Simulation summary

formula	theory	ΔE with respect to the β-tin structure [meV/atom]
body-centered cubic tin	GFN1-xTB (tight binding)	-475.0